| compound | case | functional | remark | result |
|---|---|---|---|---|
| amorphous SiO₂ with 4.1 Si-CH₃ groups/nm² | N atom (in a molecule with no bond to the surface; bonded to 2 C and Zr; one of 3 alike) of intact adsorbed ZrCp(NMe2)3, adsorbed at a surface density of 0.69 × 10¹⁴ per cm² | HSE06 ΔSCF on r²SCAN+rVV10 geometries | not checked against measurements; one small patch, and a learned potential made the glass | nitrogen 1s core-level binding-energy shift relative to gas-phase CpZr(NMe2)3 N bonded to 2 C and Zr, averaged over 3 atoms -0.73 eV |
| a-InGaZnO₄ functionalized with OH at 6.9 groups/nm² | N atom (in C12H33HfN4; bonded to 2 C and Hf, and to Ga of the surface) of reacted Hf(NEtMe)4 (turned into C12H33HfN4 (with H from the slab, on Ga and O)), adsorbed at a surface density of 0.43 × 10¹⁴ per cm² | PBEsol ΔSCF on r²SCAN+rVV10 geometries | not checked against measurements; one small patch, and a learned potential made the glass; the surface is metastable, as it has a lower form; other products may be lower | N 1s core-level shift relative to N bonded to 2 C and one Hf in gas-phase Hf(NEtMe)4 0.35 eV |